Calculated properties

We ran DFT-PBE on SrTiO$_{3}$ (P4mm) (+0.8% biaxial strain in the (001) plane) (remark: doubtful: it includes the strain energy of another functional's geometry) and found that its strain-induced change in total energy is -2.782 meV atom⁻¹.
When Ba2YInSe5 (Cmc21) (+4.5% biaxial strain in the (001) plane) is calculated with PET-OMat-S (machine-learned potential), the strain-induced change in total energy is 19.69 meV atom⁻¹ and the average in-plane stress (σ$_{xx}$ + σ$_{yy}$)/2 (tensile > 0) is 2.183 GPa.
We ran MACE-MPA-0 (machine-learned potential) on hexagonal CuSe (+3% biaxial strain in the (0001) plane, other dimensions held) and found that its strain-induced change in total energy is 18.61 meV atom⁻¹ and its average in-plane stress (σ$_{xx}$ + σ$_{yy}$)/2 (tensile > 0) is 4.475 GPa.
We ran PET-OMat-S (machine-learned potential) on Fe$_{3}$Pt$_{2}$Co$_{3}$ (P-4m2) (+1% biaxial strain in the (001) plane, other dimensions held) and found that its strain-induced change in total energy is 2.779 meV atom⁻¹ and its average in-plane stress (σ$_{xx}$ + σ$_{yy}$)/2 (tensile > 0) is 3.461 GPa.